Simulation summary

SCAN run on YNiAlGa [Cmc21, no. 36] finished: DOS near EF (about ±0.2 eV) = 0.386 states/eV per atom
GGA-PBEsol run on La4Au3Zn [Pmm2, no. 25] finished: average volume per atom = 26.5 Å^3/atom
r²SCAN run on Ca3YNP2 [Immm] finished: E_form = -1.45 eV atom⁻¹
r²SCAN run on TiCl3 (titanous chloride), two-dimensional crystal finished: electron affinity (EA) = 5.11 eV
r2SCAN+SOC run on V2Re7 [P-3m1, no. 164], -0.8% isotropic strain within the (0001) plane finished: average volume per atom = 14.3 Å^3/atom
HSE run on PtSnSe3 [C2/m, no. 12], lattice fixed to that of PdSnSe3 finished: theoretical smallest direct gap = 1.594 eV
SCAN run on VW3Se7Te [P3m1] finished: magnetic moment = 0.08 μ_B/atom
SevenNet-0+D3(BJ) (machine-learned potential) run on Hf4SnS5Se5 [P3m1, no. 156] finished: average volume per atom = 22.8 Å^3/atom
PET-MAD-S 1.6 (machine-learned potential) run on AlB2N2Sb [P3m1, no. 156] finished: lowest zone-center optical phonon frequency (negative if imaginary) = 128.7 cm^-1
rev-vdW-DF2 run on C3BrN [P21/m, no. 11], at a pressure of 3 GPa finished: electron effective mass m* = 0.79 m_0
MACE-MPA-0 (machine-learned potential) run on LaPd3 [P63/mmc, no. 194] (remark: without LO-TO splitting) finished: maximum zone-center phonon frequency (no LO-TO splitting) = 150 cm^-1
PET-OMAD-S (machine-learned potential) run on AgCu2Al3In [Amm2, no. 38] finished: average volume per atom = 15.7 Å^3/atom
HISS+SOC run on Y4Pt3Ga [Pmm2], +2% biaxial strain in the (001) plane, other dimensions held finished: DOS near EF (about ±0.2 eV) = 0.541 states/eV per atom, E_strained − E_unstrained = 11.37 meV atom⁻¹, average in-plane stress (σxx + σyy)/2 (tensile > 0) = 3.757 GPa
MACE-MPA-0 (machine-learned potential) run on Ba3ZnP2O [P4/mmm, no. 123] finished: C44 = 4.37 GPa, VRH Poisson's ratio = 0.323
mTASK run on LiCd2InTe4 [I-42m, no. 121] finished: orientationally averaged effective hole mass (harmonic average) = 0.362 m_0
TASK run on L21 MnCo2Al, -0.75% isotropic strain within the (001) plane finished: DOS near EF (about ±0.2 eV) = 0.672 states/eV per atom, average electron speed at the Fermi level = 3.151 10⁵ m/s, spin polarization P close to the Fermi level = -34.64 %, maximum site-projected spin moment = 3.287 μ_B